(010) triclinic LiC₂HO₂ surface in P1̄, #2, 9.4 Å thick layer; SCAN; E_vac − E_CBM: 3.10 eV
(010) monoclinic Fe₂P₂O₇ surface in P2₁/c, #14, 9.8 Å thick layer; GAM; E_vac − E_CBM: 4.27 eV
ZrSnSe4 in Imm2, sheet, 2 layers; HSE06 (remark: doubtful: this k-mesh is coarse for a metal); E_vac − E_CBM: 5.12 eV
MgCdS2 in R3m, (11-20) surface, 4.1 Å film; r2SCAN; E_vac − E_CBM: 3.39 eV